Simulation summary

r²SCAN+rVV10 predicts that hexagonal RbLi₄La [#191] (-3% uniaxial strain along [0001]) has a DOS within ~0.2 eV of E_F of 0.815 states/eV per atom, a strain energy per atom of 1.229 meV/atom and a uniaxial stress σ (positive in tension) of -0.377 GPa.
GGA-PBE gives B2 RuSc [Pm-3m] a DOS within ~0.2 eV of E_F of 0.928 states/eV per atom and a mean Fermi speed of 5.181 10⁵ m/s.
GGA-PBE gives hexagonal ZrNbN₂ [#187] (+4.5% uniaxial strain along [11-20], other dimensions held) a DOS within ~0.2 eV of E_F of 0.455 states/eV per atom, a mean Fermi speed of 4.032 10⁵ m/s, a strain energy per atom of 33.16 meV/atom and a uniaxial stress σ (positive in tension) of 19.63 GPa.
GGA-PBEsol predicts that hexagonal Mn₃Ni₃AsP₂ [#174] (-2.4% biaxial strain in the (0001) plane) has a DOS within ~0.2 eV of E_F of 0.541 states/eV per atom, an electron spin polarization in an energy window around E_F of -55.50 %, a max. atomic spin moment m_s of 2.186 Bohr magnetons, a strain energy per atom of 13.48 meV/atom and a direction-averaged in-plane stress σ_ip (positive for tension) of -7.970 GPa.